First-principles data

compound  space group  system  functional  remark  result
short-circuited Pd(001)/BaTiO₃(001)/Pd(001) capacitor with a tetragonal P4mm film  -  17 cation planes thick, ending in BaO, fcc Pd strained to fit the film, abrupt single-domain model  PBEsol with a finer k-mesh on r2SCAN+rVV10 geometries  the same calculation in r2SCAN+rVV10 missed its lab check; includes any change in the interface's bonding  ΔΦB for electrons (P away from electrode − P toward electrode) 0.26 eV
the reaction SiH2N(C(CH3)(NCH(CH3)2))(CH(CH3)2)* → SiHN(C(CH3)(NCH(CH3)2))(CH(CH3)2)* + H* on Ni/Si-terminated NiSi(010) (axes b < a < c)  -  -  rev-vdW-DF2  this method missed its lab check  forward activation barrier from the adsorbed reactant 0.41 eV
CH₃NC(CH₃)N–ScSi(010) adsorption system (scandium/silicon surface termination, Miller indices in the c < a < b setting)  -  -  rev-vdW-DF2  this method missed its lab check; the program warned about an electronic state  energy of formation from CH₄(g), NH₃(g) and H₂(g) 1.65 eV
(303̄1) twin boundary in WC-type MoP  -  -  RPBE  not checked against measurements; the cut leaves faces that lie above the crystal's plain ones  work of separation (W_sep) 2.92 J m-2
missing oxygen atom in a low-density amorphous InGaZnO₄ network of 5.24 g/cm³  -  168-atom model no. 4  HSE06 (relaxed in HSE06) + transition-state theory with r2SCAN prefactors  a learned potential made the glass; not checked against measurements  log10 defect diffusivity (cm²/s), 100 °C, EF at conduction band minimum, trapping at q = 0 -25.5; log10 defect diffusivity (cm²/s), 200 °C, EF at conduction band minimum, trapping at q = 0 -20.7; log10 defect diffusivity (cm²/s), 300 °C, EF at conduction band minimum, trapping at q = 0 -17.6; log10 defect diffusivity (cm²/s), 400 °C, EF at conduction band minimum, trapping at q = 0 -15.3
beta-gallium oxide  C2/m, no. 12  W on the Ga site (W_Ga), charge +2, spin 1/2, on the Ga site with 6 O at a mean 2.00 Å, about Cs symmetry, nucleus: Ga with 4 O at 1.81 to 1.93 Å, 3.4 Å from the atom with the most spin  PBEsol on HSE06 geometries  the isotropic part lacks core polarization  Fermi contact term for ⁶⁹Ga 12.4 MHz; ⁶⁹Ga anisotropic hyperfine parameter b (A∥ = a + 2b) 0.43 MHz
HNEtMe adsorbed on bare Co(0001)  -  intact molecule, surface coverage 1.19 nm^-2  r2SCAN+rVV10  -  net atoms-in-molecules (Bader) charge on the adsorbate 0.05 e; work function shift upon adsorption -1.34 eV; adsorbate spin magnetic moment from Hirshfeld partitioning (absolute value) 0.06 μB
asymmetric 61.9° grain boundary (1 -5 5)/(-7 -1 1) (Σ17) in fluorite PtAl2  -  -  PBEsol + Landauer transport  the same calculation in r2SCAN missed its lab check on pure metals' clean boundaries; may depend on the cell's size; a form of nearly equal energy has another resistance; may not be converged  area-specific resistance 1.25 fΩ m²; mean electron reflection probability for incidence from the (1 5̄ 5) grain 52.5 %; mean electron reflection probability for incidence from the (7̄ 1̄ 1) grain 54.2 %; Landauer–Büttiker conductance per unit area 0.4256 ×10¹⁵ S/m²
amorphous Ta2O5 with 4.7 OH per nm²  -  reaction [C4H9O3P]H* + Hf(NMe2)4 → [C4H9O3P]Hf(NMe2)3* + HNMe2 (Hf(NMe2)4 = tetrakis(dimethylamido)hafnium) at a full inhibitor layer of butylphosphonic acid (bound by BuPO3H2 + OH* → PC4H10O3* + H2O; 4.7 per nm²), 1.27 nm² cell  r2SCAN+rVV10  not checked against measurements; one patch of a glass that a learned potential made; the slab has a lower form  final-state energy with products adsorbed, relative to reactants at infinite separation 0.23 eV
LuPd₂Si₂  I4/mmm, no. 139  -  DFT-PBEsol  -  a 4.0428 Å; unit-cell parameter c 9.9268 Å
the gas-phase reaction Cr(CO)5(PEt3) → Cr(CO)5 + PEt3  -  -  a collision-limit estimate on CCSD(T)//PBE0-D3(BJ)  not checked against measurements; the program warned about an electronic state  log10 of the upper-bound first-order rate constant (s⁻¹) in the high-pressure limit at 200 °C -4.6; log10 of the upper-bound first-order rate constant (s⁻¹) in the high-pressure limit at 300 °C -0.3; log10 of the upper-bound first-order rate constant (s⁻¹) in the high-pressure limit at 400 °C 2.7
monoclinic hafnium oxide  P2₁/c, no. 14  Hf vacancy defect (Vac_Hf), charge -1, spin 1/2, about C1 symmetry, nucleus: Hf with 7 O at 2.04 to 2.36 Å, 3.3 Å from the atom with the most spin  r2SCAN on HSE06 geometries  the state is in doubt  Voronoi spin population of the atom -0.001 electrons
AlMeCl2 adsorbed on Ru(0001), with a full layer of H in fcc hollows  -  intact molecule, surface coverage 0.99 nm^-2  r2SCAN+rVV10  -  shortest interfacial Al-Ru bond, adsorbate Al to substrate Ru 3.00 Å; largest change in Al-Cl bond length on adsorption 0.055 Å; largest change in Al-C bond length on adsorption 0.017 Å; largest change in C-H bond length on adsorption 0.005 Å
an N vacancy near the interface of Si2N2O on Si(001)  -  4.3 Å into the amorphous Si2N2O from interface 1, total charge +1, reaction: among the atoms of the N vacancy + H2, a step that breaks Si-Si and H-H and forms N-Si, Si-H, Si-H and Si-H  HISS + transition-state theory with a kT/h prefactor  one path at one site in one model; a more direct path may be much lower; the H2 is bound to the site; not checked against measurements  log10 of the ZPE-corrected reverse rate constant in s⁻¹ at 125 °C -1.6; log10 of the ZPE-corrected reverse rate constant in s⁻¹ at 400 °C 4.6
polar orthorhombic (Pca21) ZrO2 with Al on 6.25% of the cation sites, compensating vacancies on 1.56% of the O sites and uncompensated vacancies on 1.56% of the O sites  -  stress-free, one quasi-random Zr30Al2O62 cell, uniform polarization reversal with oxygen crossing the cation planes, through Pbcm  r2SCAN+rVV10  -  mean anion–cation relative displacement 0.766 Å; path-averaged effective charge of an anion -2.02 e
gas-phase dissociative ionization e⁻ + AuMe2(PMe3) → AuMe2 + PMe3⁺ + 2 e⁻  -  -  PBE0-D3(BJ)//ωB97X-D3(BJ)  not checked against measurements  thermochemical threshold at 0 K 8.76 eV
Mg-doped polar orthorhombic ZrO₂ (Pca2₁) with Mg on 3.12% of cation sites and charge-compensating vacancies on 1.56% of O sites  -  on a (111) polar-phase template at -3% epitaxial strain, in its own energetically favored orientation, one Zr₃₁MgO₆₃ quasirandom configuration  r2SCAN+rVV10  -  crystal volume per cation-sublattice site 32.81 Å3; mean in-plane stress (tensile positive) -11.8 GPa
amorphous Al₂O₃ with 2.7 HCl nm⁻² adsorbed on the clean surface  -  removal of one surface atom as H2O(g), simulation cell with a 1.11 nm² cross-section parallel to the surface  r2SCAN+rVV10  not checked against measurements; a rebuilt layer, which a real surface needn't reach; an upper bound; one patch of a glass that a learned potential made  minimum removal energy over the sites sampled, any ligands coming from the surface 2.62 eV
the reaction AlHF* → AlF* + H* on Rh(111)  -  -  rev-vdW-DF2  this method missed its lab check; a bond is so stretched that an adsorbate may be little more than its pieces  forward activation barrier from the adsorbed reactant 0.02 eV
gaseous CI  -  name: iodomethylidyne radical  ωB97X-D3(BJ)  -  zero-point vibrational energy (ZPVE) 0.041 eV; ωe 666 cm^-1
gaseous HfH2⁻  -  doublet, anion of: hafnium dihydride  ωB97X-D3(BJ)  -  charge on the Hf atom from Hirshfeld population analysis (HPA) -0.43 e; Hirshfeld net atomic charge on each hydrogen -0.28 e; Hirshfeld spin density on Hf 0.99; integrated spin density on each H atom (Hirshfeld partitioning) 0.01
PCH₃ on Al-terminated θ-CuAl₂(001)  -  -  rev-vdW-DF2  -  nearest-neighbour P_ads–Al_surf distance 2.38 Å; length of the C–H bond in the adsorbed state 1.10 Å; length of the C–P bond in the adsorbed state 1.86 Å
reaction Ru(O₂CH)(g) + e⁻ → Ru(g) + O₂CH⁺(g, rearranged) + 2e⁻  -  -  CCSD(T)//ωB97X-D3(BJ)  not checked against measurements; an atom's spin-orbit lowering may be too small  thermochemical threshold at 0 K 11.28 eV
4H hexagonal TbScO3  -  stress-free  DFT (LDA)  not checked against measurements; the 4H hexagonal cell's phonons weren't tested  ΔE vs. perovskite 562.3 meV per formula unit